Calculated properties

| Crystal | Symmetry | System | Method | Remark | Result |
|---|---|---|---|---|---|
| luzonite Ga3AlAs4 | P-43m, No. 215 | Cr_{Ga}, an ordered alloy | DFT (r2SCAN) | - | on-site magnetic moment of Cr in the -1 charge state, integrated over the PAW sphere 3.27 μ_B; on-site magnetic moment of Cr in the -2 charge state, integrated over the PAW sphere 3.53 μ_B |
| Pb2ZrTiO6 | R3m | interstitial Cr | DFT (r2SCAN) | a lower state may be missing | on-site magnetic moment of Cr in the 0 charge state, integrated over the PAW sphere 2.55 μ_B |